Simulation summary

silanol-terminated SiO2 (α-cristobalite, (101) face) with 4.9 single ≡Si–OH sites per nm², C atom (in C8H23HfN4; bonded to 2 H, N and C; one of 2 alike) of the adsorbed product of the step O-Hf(NEtMe)3* + Me2NNH2 → O-Hf(NEtMe)2(NHNMe2)* + HNEtMe (earlier: Hf(NEtMe)4 binds at O-H and loses NEtMe as HNEtMe), coverage 0.61 per nm² | HSE06 ΔSCF on r2SCAN+rVV10 geometries (remark: not checked against measurements; the product may have lower forms) | C 1s binding energy shift relative to C bonded to 2 H, N and C in gas-phase Hf(NEtMe)4 -0.32 eV
adsorbate-free Ru (0001) facet, C atom (bonded to 2 H and 2 C; one of 2 alike) of intact adsorbed (benzene)(1,3-cyclohexadiene)ruthenium, coverage 0.99 per nm² | r2SCAN ΔSCF on r2SCAN+rVV10 geometries (remark: not checked against measurements; partly dissociated, with a bond stretched by over 18%; at best metastable, as a reacted form is lower; the hole is probably overscreened in this small cell; a charge-transfer final state, so the main line may lie higher) | core-level C 1s binding-energy shift (relative to C bonded to 2 H and 2 C in gaseous Ru(C6H6)(chd), after adding the adsorbate-free surface's work function) 0.23 eV | final-state (screening) part of the C 1s shift (relative to C bonded to 2 H and 2 C in gaseous Ru(C6H6)(chd), after adding the adsorbate-free surface's work function) -1.67 eV